DFT results

Tl₂ReF₇ in C2/c, No. 15 | r2SCAN meta-GGA | μ_Re 0.97 μB
Ni₂Ge₃S₃ in R3̄, No. 148 | r2SCAN meta-GGA | mean Bader charge on nickel atoms 0.22 e | mean Bader charge on germanium atoms 0.63 e | mean Bader charge on sulfur atoms -0.78 e
CsPuSnF₆ in P1, No. 1 | r2SCAN meta-GGA | μ_Pu 4.33 μB
AgCd₂GaSe₂S₂ in Cm, No. 8 | r2SCAN+rVV10 | n-type DOS effective mass 0.15 m₀ | effective density of states in the conduction band at room temperature 1.5e+18 cm^-3 | energy difference between the first and second conduction bands 1.56 eV | mh* 0.56 m₀ | hole DOS effective mass 1.0 m₀ | effective valence band density of states (300 K) 2.6e+19 cm^-3
ordered SnTe₀.₇₅Se₀.₂₅ in Cmmm, No. 65 | r2SCAN+rVV10 | rigidity modulus 31.7 GPa | Young's modulus E 78.1 GPa | Poisson's coefficient ν 0.23 | calculated density 6.38 g/cm³ | B 48.5 GPa | universal elastic anisotropy index 2.3
Ti₄V₃Mo₄ in C2/m, No. 12 | r2SCAN meta-GGA | bulk modulus B 158 GPa
C13H15NO5S in P-1 | r2SCAN+rVV10 | energy separation between the two highest valence bands 0.05 eV
Ag(C₂H₆N₂S)(CN) in P1̄, No. 2 | r2SCAN+rVV10 | electron band mass 2.20 m₀
C₂₄H₂₄N₄O₄Si in P1̄, No. 2 | r2SCAN+rVV10 | H–C nearest-neighbor distance 1.08 Å | C–O nearest-neighbor distance 1.19 Å | N–C nearest-neighbor distance 1.19 Å | Si–O nearest-neighbor distance 1.76 Å
C9H12ClN in P-1 | r2SCAN+rVV10 | elastic modulus c45 -0.2 GPa | elastic modulus c46 -1.7 GPa | elastic modulus c56 0.3 GPa
RbCuF₃ in I4/mcm, No. 140 | HSE06 hybrid DFT | calculated energy gap 4.63 eV
Cs₂RbVOF₅ in I4mm, No. 107 | HSE06 hybrid DFT | calculated Eg^dir 4.16 eV